1. (100)-oriented CrAs2 surface (C2/m), 15.3 Å thin film: r²SCAN DOS within ~0.2 eV of EF 0.497 states/eV per atom, degree of spin polarisation around EF 10.23 %, maximum site-projected spin moment 2.609 μ_B
2. Sn2GeZnO4 (Pm): r²SCAN+rVV10 cell volume per atom 16.9 A^3/atom
3. stannite Cu2ZnSiTe4 (I-42m): HSE computed largest Eg near the Fermi energy 1.105 eV, computed E_LUMO − E_HOMO 1.105 eV [observed: band gap = 1.47 eV (tetragonal)]
4. Mg4ZnSe5 (R3m): GGA-PBEsol electron band mass 0.16 m₀
5. Mg3Sc4Rh (P4/mmm), (110) surface, 4.6 Å film: PET-OMat-S (machine-learned potential) γ_surf 0.99 J/m^2
6. Cu4Ga3AlO8 (P2/m), Ag substituting for Cu (site 1 of 2), 1 in 8: r²SCAN computed largest Eg near the Fermi energy 1.393 eV, computed E_LUMO − E_HOMO 1.393 eV
7. La4AsTe3 (R-3m): r²SCAN heat of formation -1.87 eV/atom
8. gamma-VH2 (Fm-3m), Sn(V) center, site fraction 1/16: GGA-PBEsol ΔE_sub 4.98 eV